Within ωB97M-V with measured sublimation enthalpies, the overall ALD reaction RuO4(g) + 4 CH3CH2OH(g) → Ru(s) + 4 CH3CHO(g) + 4 H2O(g) (remark: this method missed its lab check) is found to have a change in enthalpy on reaction, ΔH, at 298 K of -6.72 eV.
Within r2SCAN ΔSCF on r2SCAN+rVV10 geometries, a surface Ir atom (bonded to O and 9 Ir, and to Hf of the adsorbate; 1.3 Å below the adsorbate-free surface's top heavy atom) beside reacted HfI4 (split into HfI3 (on Ir and O) and I (on Ir)) on 0.25 ML O(fcc)/Ir(111)-(2×2) (adsorbed at a surface density of 0.98 × 10¹⁴ per cm²) (remark: its lab check passed, but had no case like this; other products may be lower) is found to have an Ir 4f7/2 core-level binding energy relative to EF (calibrated against one experimental peak) of 60.67 eV, a ΔBE(Ir 4f7/2) vs. the substrate peak of -0.14 eV, an initial-state term of ΔEB(Ir 4f7/2) relative to the substrate line of -0.26 eV and a ΔBE_final(Ir 4f7/2) vs. substrate peak of 0.12 eV.
one Cs atom on free-standing graphene with a six-atom hole (one ring) whose 6 rim atoms are replaced by O (where it lands) was studied in r2SCAN+rVV10, where its QTAIM charge of Cs equals 0.94 e and its r_min(Cs–O) equals 3.06 angstrom.
Within one-shot HSE06 on r2SCAN+rVV10 orbitals and geometries, a free-standing (010) film of 4 cation layers cut from antipolar orthorhombic (Pbca) HfO2 (indexed on a 10.0 × 5.2 × 5.0 Å cell, bare) (remark: not checked against measurements; it may have no barrier to the lower form; only metastable) is found to have a surface energy per unit area (mean of both faces) of 1.72 J m⁻² and a total energy relative to the bulk m-phase (P21/c) of 732.9 meV per cation.
Within ωB97M-V without VV10//ωB97X-D3(BJ), gaseous IrI(CO) (name: carbonyliodoiridium) (remark: not checked against measurements; a ground state's spin is unsure) is found to have a mean electronic polarisability at zero frequency of 13.9 Å^3.
Within LAK on r2SCAN geometries, an In atom (neighbours O at 2.05, 2.13, 2.20 and 2.23 Å; nearest metal Zn at 2.82 Å; 2.13 Å from the defect) with the most spin in its sphere at an O vacancy holding one H (charge 0; as H on metal; the missing O was bonded to 2 In and 1 Zn; nearest metals Zn at 1.8 Å, In at 2.1 Å, In at 2.4 Å, Zn at 2.9 Å and Ga at 3.6 Å) in a-InGaZnO (In:Ga:Zn = 2:1:2) (remark: a learned potential made the glass; this form is never the stable one in HSE06) is found to have a spin-up minus spin-down s-electron count in the atomic PAW sphere of 0.104 electrons, a spin-up minus spin-down p occupancy of the atom's PAW sphere of 0.094 electrons and a d-orbital spin population in the atom's PAW sphere of 0.006 electrons.
thermal atomic layer deposition of NbSi2 from Nb(CH3O)5 followed by SiH4 on the Si-terminated NbSi2(10-12) surface (doses: 10 Pa for 2 s then 100 Pa for 10 s, with 5 s purges) was studied in a mean-field microkinetic model on r2SCAN+rVV10//rev-vdW-DF2 (worse than guessing on published processes) (remark: this model missed its lab check; growth from the precursor alone may be false; the model has no sink for the precursor's carbon, so any that stays limits growth; saturation is unsure, as dense layers rebuild the surface; no growth of NbSi2, with solid SiO2 favoured; that may be false, as this functional puts deposition too far uphill; a gap in growth may be false, as a full layer can jam in the model), where its net Nb growth per cycle at 400 °C equals 0.00 atoms/nm² and its net Si growth per cycle at 400 °C equals 0.0063 atoms/nm².
Within DD-r2SCAN, a substitutional C atom paired with an O interstitial defect in diamond-cubic Ge (ground-state configuration in each charge state) is found to have a lowest principal value of the force dipole tensor at defect charge q = 0 (positive when it dilates the crystal) of -10.4 eV, an intermediate eigenvalue of the elastic dipole tensor in charge state 0 (positive for lattice expansion) of -9.8 eV and a P1 in the 0 charge state (elastic dipole principal values ordered P1 ≥ P2 ≥ P3, positive for dilatation of the crystal) of 0.9 eV.